{"formula": "Al₅GaAs₃I₃", "sg": "Cm, monoclinic", "xc": "PET-OMat-S (machine-learned potential)", "remark": "doubtful: it includes the strain energy of another functional's geometry", "mixing energy relative to Ga₂AsI and Al₂AsI in the Cm structure [meV/atom]": 1.771}